Simulation summary

## otherwise H-terminated Si(001)-(2×1) with rebonded SB steps, reaction SiH2Cl2(g) → SiH2Cl* + Cl* (dissociative adsorption) at two neighbouring rebonded atoms at a step's foot (bare Ge and bare Ge), surface cell area 4.73 nm²
RPBE//r²SCAN+rVV10 results
remark: r2SCAN+rVV10 missed its lab check on barriers
activation barrier from the adsorbed state: 0.34 eV
ΔETS with reactants at infinite separation as reference: 0.34 eV
reverse activation barrier Ea(rev): 1.54 eV

## a-SiO2 surface, OH coverage 4.1 nm⁻², etch step (*O)SiF3 + HF(g) → *OH + SiF4(g) (HF breaking the last Si-O back bond; once the site has reacted with 1 HF), initial Si site coordination: 3 F at 1.56/1.57/1.57 Å + 1 O at 1.59 Å, A_cell = 1.45 nm²
ωB97M-V//r²SCAN+rVV10 results
remark: r2SCAN+rVV10 missed its lab check on barriers; one patch of a glass that a learned potential made; one site of one small amorphous model; the saddle covers only part of the step; the surface is metastable, as it has a lower form
intrinsic activation energy (relative to the adsorbed reactant): 1.49 eV
saddle-point energy relative to the separated reactants: 0.80 eV
reverse barrier from the adsorbed products: 1.18 eV